{"formula": "a-SiO2 surface at a coverage of 4.1 OH/nm²", "case": "band of the O-H stretch of hydrogen-bonded OH bonded to Si (the 2nd highest in wavenumber of 3 such; one mode per cell) at the reacting site after the step O-H* + Hf(NEtMe)4 → O-Hf(NEtMe)3* + HNEtMe, computational cell 1.5 nm² in area", "xc": "r2SCAN+rVV10", "remark": "one small patch, and a learned potential made the glass; the product may have lower forms", "mean length of the bonds involved in the stretch [Å]": 0.983, "Cartesian IFC between the bonded atoms in the bond direction [eV/Å²]": 39.1, "hydrogen-bonded H···O separation [Å]": 1.65}
{"formula": "six-coordinate site of α-AlF3(01-12)", "case": "ligand transfer F* + Zn(CH3)2 → CH3* + ZnF(CH3), which hands CH3 to a top Al atom (originally bonded to 6 F), periodic surface cell, 1.92 nm² in area", "xc": "r2SCAN+rVV10", "remark": "the saddle may be that of another motion", "C-Al separation at the saddle point (bond formed in the reaction) [Å]": 2.31, "Zn-F separation at the saddle point (bond formed in the reaction) [Å]": 1.85, "Zn-C separation at the saddle point (bond broken in the reaction) [Å]": 3.70, "F-Al separation at the saddle point (bond broken in the reaction) [Å]": 1.82, "ω_imag at the TS, lower bound on its absolute value [cm^-1]": 132}
{"formula": "neutral Cl atom interacting with a neutral Ti atom in vacuum", "case": "most stable electronic state found, E = 0 for the dissociated atoms", "xc": "scalar-relativistic LDA", "remark": "not checked against measurements", "pair potential V(r) at r = 1.8 Å [eV]": -3.721, "pair potential V(r) at r = 2 Å [eV]": -5.124}
{"formula": "InGaZnO4:Hf (R3m, 11.1% substitution on the In site, [Hf] = 1.4×10²¹ cm⁻³)", "case": "crystal with separate Ga and Zn layers, neutral dopants in a periodic supercell, undoped r2SCAN lattice parameters, C_s site symmetry, without SOC", "xc": "LAK on r2SCAN geometries", "remark": "the same calculation in HSE06 missed its lab check; another form is close in energy, and other methods may prefer it", "computed E_g(doped) − E_g(undoped), taken between host-like band edges [eV]": 0.042}
{"formula": "Ru/RuAl(110), CsCl-type substrate, one adsorbed Ru atom per cell", "case": "periodic surface cell of 101 Å²", "xc": "PBEsol + Boltzmann transport", "remark": "the same calculation in r2SCAN missed its lab check on pure metals", "diffusivity of surface scattering, 1 - p (0 if perfectly specular)": 0.651, "Δρ·d per surface, thick-film limit, averaged over current directions [μΩ cm nm]": 7.08, "dρ/d(1/t) per surface in the thick-film limit, J ∥ [001] [μΩ cm nm]": 3.90, "dρ/d(1/t) per surface in the thick-film limit, J ∥ [1-10] [μΩ cm nm]": 10.26, "non-specular (diffuse) scattering cross section per defect [Å²]": 23.3, "defect-induced increase in the resistivity-thickness product, scaled to a defect density of 1 nm⁻² [μΩ cm nm]": 2.53}
{"formula": "isolated slab of 5 cation layers cleaved from bulk rutile GeO2 (P42/mnm) along the (101) plane", "case": "pristine surface", "xc": "r2SCAN+rVV10", "remark": "not checked against measurements", "mean bond length of surface oxygen with 2 cation neighbours [Å]": 1.83, "mean Bader charge of 2-coordinate oxygen at the surface [e]": -1.22}
{"formula": "β-Si3N4", "sg": "P63/m", "case": "B on Si's site next to a vacancy of N, charge -1, spin 1/2, on the N site with 3 Si at a mean 1.73 Å, about Cs symmetry, nucleus: N with 3 Si at 1.71 to 1.80 Å, 1.8 Å from the atom with the most spin, mean of 2 alike", "xc": "DD-PBE0 on HSE06 geometries", "remark": "this charge is never the stable one", "a_iso(¹⁴N) [MHz]": 22.8, "b(¹⁴N) in A∥ = a + 2b [MHz]": 1.38, "¹⁴N nuclear quadrupole coupling constant [MHz]": -2.25, "Voronoi spin population of the atom [electrons]": 0.035}
{"formula": "polar orthorhombic (Pca21) ZrO2 with Ca on 3.12% of the cation sites and compensating vacancies on 1.56% of the O sites", "case": "(111) film at -2% biaxial strain, one quasi-random Zr31CaO63 cell, lowest unconstrained path found for polarization reversal in 32 formula units", "xc": "r2SCAN+rVV10", "remark": "not checked against measurements", "ferroelectric switching energy barrier [meV per formula unit]": 24.5}
{"formula": "α-Al2O3", "sg": "R-3c", "case": "(C_O + H_i) complex, charge 0, C1 symmetry, local vibrational mode: the 2nd highest of 2, a bend or wag of H across its bond to C", "xc": "HSE06 at r2SCAN's lattice", "ν_harm [cm^-1]": 1190}
{"formula": "c-Si", "case": "(B_Si + Te_Si) complex, charge 0, Cs but nearly C3v symmetry, local vibrational mode: the 2nd highest of 2", "xc": "RPBE at r2SCAN's lattice", "harmonic frequency calculated in the 64-atom host supercell with one k-point [cm^-1]": 623}
{"formula": "the gas-phase reaction Pd(iPr-amd)2 → Pd(iPr-amd) + iPr-amd", "case": "iPr-amd: N,N'-diisopropylacetamidinato", "xc": "ωB97M-V//PBE0-D3(BJ)", "remark": "not checked against measurements", "BDE_298 [kJ/mol]": 305.3, "reaction free energy at 298 K and 1 bar [kJ/mol]": 233, "reaction free energy at 500 K and 1 bar [kJ/mol]": 183, "reaction free energy at 700 K and 1 bar [kJ/mol]": 133}
{"formula": "CH2N* dissociation to HCN* + H* at the (10-11) surface of ruthenium", "xc": "rev-vdW-DF2", "remark": "this method missed its lab check", "activation energy (E_a) relative to the adsorbed reactant state [eV]": 0.42}
{"formula": "bare MgO(100)", "case": "recoil ejection of Mg from the surface, kick along the outward normal to the Mg atom, which has 5 Mg-O bonds to the surface and lies 0.04 Å below the highest atom, 1.41 nm² cell at 0 K, one trajectory after a recoil of 12.64 eV", "xc": "r2SCAN molecular dynamics", "Mg rise (t = 62.32 fs) [Å]": 3.52, "Mg rise (t = 86.32 fs) [Å]": 4.03}
{"formula": "cubic BAs", "sg": "F-43m", "case": "Al on B's site, neutral, 1e20 defects/cm³", "xc": "PBEsol (partly with r2SCAN force constants) + T-matrix and Boltzmann transport", "remark": "the same calculation in r2SCAN missed its lab check", "phonon thermal conductivity at 300 K with the defect's mass mismatch but unchanged force constants [W m⁻¹ K⁻¹]": 816, "lattice thermal conductivity κ_L at 300 K including only the force-constant perturbation of the defect [W m⁻¹ K⁻¹]": 194}
{"formula": "amorphous In-Ga-Zn oxide (In:Ga:Zn = 2:1:1)", "case": "In atom (neighbours O at 2.05, 2.07, 2.10, 2.10 and 2.34 Å; nearest metal Ga at 3.12 Å; 5.44 Å from the defect) at an O vacancy (charge +1; the missing O was bonded to 3 In and 1 Zn; nearest metals Zn at 1.9 Å, In at 2.0 Å, In at 2.4 Å, In at 2.7 Å and Zn at 3.5 Å)", "xc": "LAK on r2SCAN geometries", "remark": "not checked against measurements; a learned potential made the glass; the isotropic part lacks core polarization; this form is never the stable one in HSE06", "isotropic hyperfine parameter a for In-115 [MHz]": 41.7, "¹¹⁵In A-tensor principal value (smallest by absolute value) [MHz]": 39.9, "¹¹⁵In hyperfine coupling tensor principal component (intermediate in magnitude) [MHz]": 40.2, "principal value of A(¹¹⁵In) with the largest magnitude [MHz]": 45.0}
{"formula": "gaseous Rh(allyl)2⁺", "case": "singlet, cation of: bis(allyl)rhodium", "xc": "ωB97X-D3(BJ)", "Hirshfeld charge on Rh [e]": 0.48, "Hirshfeld charge on each allyl ligand [e]": 0.26}